GeTiO3 (R-3) was studied in r2SCAN meta-GGA (remark: doubtful: it includes the strain energy of another functional's geometry), where its formation energy equals -2.47 eV/atom.